First-principles data

Task: estimate the HSE06+D3(BJ) result for NbS2F2 (P-1) (at 1 GPa).
Answer: theoretical direct band gap 2.714 eV

Q: What does DFT (r2SCAN) give for CdPdAu6 (I4/mmm) (at 4 GPa)?
A: The lowest zone-centre optic mode frequency (negative when imaginary) is 55.45 cm^-1.

Q: What does MS-B86bl give for Pb6SiO8 (F-43m)?
A: The mean atomic volume is 20.8 Å³/atom.

Q: What does hybrid DFT (HSE06) give for La2AsSb (P4/mmm)?
A: The bulk modulus B_0 is 62 GPa.

Q: What does DFT (r2SCAN) give for PdSnF6 (R-3m) (on the lattice of PdPbF6)?
A: The theoretical direct band gap is 1.624 eV.

Q: What does DFT (PBEsol) give for Cs2SrRuO6 (Fm-3m)?
A: The enthalpy of formation is -1.53 eV/atom.

Task: estimate the PBEsol+DMFT result for Nb6CN2 (P312).
Answer: theoretical energy gap 0.00 eV

Q: What does r²SCAN+rVV10 give for CuPbSeTe (Amm2)?
A: The mean atomic volume is 25.4 Å³/atom.

Task: estimate the DFT (PBEsol) result for Cd3Zn3S5Se (P3m1).
Answer: C13 45.47 GPa, C33 119.9 GPa, C44 19.09 GPa, VRH Poisson's ratio 0.345, polycrystalline longitudinal sound velocity 4.489 km/s and polycrystalline shear wave velocity 2.181 km/s

Q: What does DFT (PBEsol) give for Na2PdClBr3 (Amm2) (remark: without LO-TO splitting)?
A: The highest-frequency Γ mode without LO–TO splitting is 314 cm^-1.

Task: estimate the DFT (r2SCAN) result for SnPb5Si2 (Amm2) (remark: without LO-TO splitting).
Answer: highest-frequency Γ mode without LO–TO splitting 286 cm^-1

Task: estimate the BEEF-vdW result for SrMg2Zn2 (C2/m).
Answer: enthalpy of formation -0.14 eV/atom

Task: estimate the DFT (PBEsol) result for RbBa2TaO5 (Immm) (-1.6% biaxial strain in the (010) plane) (remark: doubtful: two programs disagree under PBEsol).
Answer: static dielectric constant ε_0 23.9

Task: estimate the DFT (r2SCAN) result for GeSi5 (Imm2).
Answer: theoretical direct band gap 1.264 eV

Q: What does HISS+SOC give for Au2Te2S (C2/m) (remark: doubtful)?
A: The theoretical direct band gap is 1.158 eV.

Q: What does hybrid DFT (HSE06) give for Nb3Ru (Fm-3m) (at 10 GPa)?
A: The theoretical energy gap is 0.00 eV.

Task: estimate the DFT (r2SCAN) result for CoIr3Sb4Te4 (R3) (+1.2% biaxial strain in the (0001) plane).
Answer: lowest zone-centre optic mode frequency (negative when imaginary) 91.69 cm^-1

Task: estimate the DFT-LDA result for β-arsenic telluride (R-3m) (-4.5% uniaxial strain along [0001]).
Answer: lowest zone-centre optic mode frequency (negative when imaginary) 40.29 cm^-1

Task: estimate the DFT-LDA result for Ti2CuAl3 (Pm).
Answer: theoretical energy gap 0.00 eV

Task: estimate the DFT (PBEsol) result for NaBC (P-6m2).
Answer: enthalpy of formation -0.02 eV/atom

Q: What does DFT (PBEsol) give for Fr2MoOCl5 (I4mm)?
A: The enthalpy of formation is -1.64 eV/atom.

Q: What does WC give for NbSi4C5 (I-4)?
A: The mean atomic volume is 11.1 Å³/atom.

Task: estimate the hybrid DFT (HSE06) result for wurtzite beryllium sulfide (remark: doubtful: it includes the strain energy of another functional's geometry).
Answer: enthalpy of formation -1.17 eV/atom
In experiments on BeS (F-43m), the formation enthalpy is -1.22 eV/atom (298 K).

Task: estimate the r²SCAN+D3(BJ) result for ramsdellite titanium dioxide (+2.4% biaxial strain in the (100) plane).
Answer: theoretical direct band gap 2.972 eV
Measurements on unstrained TiO2 (anatase, I41/amd) find a smallest direct gap of 3.5 eV.

Task: estimate the PET-OMat-S (machine-learned potential) result for CuAu2In4 (R-3m) (remark: without LO-TO splitting).
Answer: highest-frequency Γ mode without LO–TO splitting 197 cm^-1

Task: estimate the r²SCAN+D3(BJ) result for InGaAl4Te6 (Cm).
Answer: enthalpy of formation -0.43 eV/atom

Q: What does PBEsol+D3(BJ) give for In2GaAlSb2P2 (P1)?
A: The direction-averaged hole mass m_h (harmonic mean) is 0.099 m_e.

Q: What does PET-OMAD-S (machine-learned potential) give for AuInSn2 (P4mm) (remark: without LO-TO splitting)?
A: The highest-frequency Γ mode without LO–TO splitting is 112 cm^-1.

Q: What does r²SCAN+D3(BJ)-ATM give for Fr2NaGaCl6 (Fm-3m)?
A: The enthalpy of formation is -1.95 eV/atom.

Q: What does TPSS give for WNi3Cu2 (P4/mmm) (on the lattice of WNi3Zn2)?
A: The D(E) averaged from about 0.2 eV below to about 0.2 eV above E_F is 0.832 states/eV per atom.

Q: What does DFT (PBEsol) give for TaVAu10 (Imm2) (remark: not the ground state)?
A: The mean atomic volume is 16.7 Å³/atom.

Q: What does hybrid DFT (HSE06) give for LaAuSe2 (C2/m)?
A: The theoretical direct band gap is 1.988 eV.